Simulation summary

DFT (PBEsol) predicts that Ba<sub>3</sub>Cl<sub>2</sub>Sn (No. 71) has an average volume per atom of 36.2 A^3/atom.
rev-vdW-DF2 gives the (100) surface of VRh (Cmmm) (17.3 Å film) a calculated band gap E<sub>g</sub> of 0.00 eV.
DFT (PBEsol) gives the (010) surface of Mn3ReO6 (P21/c) (10.5 Å film) (remark: not the ground state; doubtful: the cell isn't fully relaxed) an E<sub>surf</sub> of 0.82 J/m².
DFT (PBEsol) predicts that a thin film exposing the (0001) face of Co<sub>2</sub>NiTa (about 12 Å thick, orientation given in the ordered crystal's axes, with iridium in place of the outermost cobalt) has a vacuum work function of 5.38 eV.
DFT (PBEsol) gives Pd<sub>2</sub>W (No. 139) a K<sub>0</sub> of 242 GPa.
MACE-MPA-0+D3(BJ) (machine-learned potential) gives a neutral Te monovacancy (V<sub>Te</sub>) in a sheet of AlGeTe<sub>3</sub> (40-site supercell, all Δμ = 0 relative to the elemental phases) an energy of formation of 0.65 eV.
DFT (PBEsol) predicts that a Hf substitutional on vanadium (Hf<sub>V</sub>) in PtSi<sub>2</sub>V<sub>2</sub> (No. 127) (1-in-12 replacement) has a lattice constant a of 6.189 angstrom, a lattice parameter c of 3.524 angstrom, a doped-site bond distance d<sub>avg</sub>, averaged over the 6 nearest neighbours of 2.649 angstrom and a relative change in volume per atom of 2.057 %.
DFT (PBEsol) predicts that the (010) face of Ge3SSeTe (Cm, No. 8) (7.9 Å slab) has an E<sub>vac</sub> − E<sub>CBM</sub> of 4.12 eV.